DFT results

compound & symmetry & theory & remark & ΔE$_{mix}$ vs. Cmc21 MgCdZnO$_{3}$ and Cmc21 MgCdZnS$_{3}$ [meV per atom] \\
\hline
MgCdZnS$_{2}$O & Cmc2$_{1}$, no. 36 & r2SCAN & doubtful: it includes the strain energy of another functional's geometry & 8.096 \\